Computed values

harmonic transition-state theory on RPBE//rev-vdW-DF2 run on Ru(PF3)5(a) → Ru(PF3)4(a) + PF3(a) on oxygen-precovered ruthenium (0001) at 7.5 O nm⁻², surface cell area 1.59 nm² finished: decadic logarithm of the reactive sticking coefficient at 300 °C in the absence of blocking by the layer = -27.7
harmonic transition-state theory on r2SCAN+rVV10//rev-vdW-DF2 run on reaction Rh(acac)(cod)* → Rh(cod)* + acac* on Rh(111) precovered with 10.2 H per nm², 1.57 nm² cell, acac: acetylacetonate, cod: 1,5-cyclooctadiene (remark: the same calculation in rev-vdW-DF2 missed its lab check on clean surfaces' barriers; any barrier to entering the layer is left out; DFT didn't follow the whole path; the slab's lower magnetic state isn't used; may be too fast, as any rise to the separated fragments isn't counted) finished: decadic logarithm of the reactive sticking coefficient at 300 °C in the absence of blocking by the layer = 0.0
harmonic transition-state theory on optB88-vdW//rev-vdW-DF2 run on the reaction SiH3N(CH3)2* → N(CH3)2* + SiH3* on Si-terminated tetragonal MoSi2(112) precovered with 12.1 O per nm², 1.24 nm² cell (remark: the same calculation in rev-vdW-DF2 missed its lab check on clean surfaces' barriers; the layer has a lower arrangement that the search missed; the surface itself rearranges; may include a further rebuilding of the surface; any barrier to entering the layer is left out; may be too fast, as any rise to the separated fragments isn't counted) finished: decadic logarithm of the reactive sticking coefficient at 300 °C in the absence of blocking by the layer = -3.9
harmonic transition-state theory on RPBE//rev-vdW-DF2 run on reaction Ni(CH2CHCH2)(Cp)* → Ni(cyclo[CCHCHCHCH])(CH2CHCH2)* + H* on Al/Ni-terminated NiAl(110) precovered with 2.1 CH2CHCH2 per nm², surface cell area 0.94 nm² (remark: may be too fast, as any rise to the separated fragments isn't counted) finished: decadic logarithm of the reactive sticking coefficient at 300 °C in the absence of blocking by the layer = -20.0